DFT results

Calculations on Te substituting for I in Zr2IBr5 (Amm2) (1 in 4) with r2SCAN+D3(BJ) yield a lattice constant a of 6.292 angstrom, a lattice parameter b of 11.70 angstrom, a lattice parameter c of 7.067 angstrom, an avg. dopant–NN distance (2 neighbors) of 2.771 angstrom and a relative change in volume per atom of -0.617 %.

With DFT (r2SCAN), we obtain for tetragonal Sr2Pd3ZnAl4 (#115) a lattice constant a of 4.408 angstrom, a lattice parameter c of 10.40 angstrom, a D_calc of 5.486 g cm⁻³, a mean nearest-neighbour distance of 2.722 angstrom and an avg. distance from Al to its 4 NNs of 2.563 angstrom.

Calculations on Ga substituting for Co (next to 1 Cu, 1 In and 6 Sb) in In3Cu2Co2Sb3 (P3m1) (1 in 6) with DFT (r2SCAN) yield a lattice constant a of 4.229 angstrom, a lattice parameter c of 12.85 angstrom, an avg. dopant–NN distance (8 neighbors) of 2.846 angstrom and a relative change in volume per atom of 3.089 %.

Calculations on Y substituting for Ca in CaZr2TeO8 (Cmmm) (1 in 4) with DFT (r2SCAN) yield a lattice constant a of 6.802 angstrom, a lattice parameter b of 6.907 angstrom, a lattice parameter c of 6.609 angstrom, an avg. dopant–NN distance (6 neighbors) of 2.245 angstrom and a relative change in volume per atom of 0.959 %.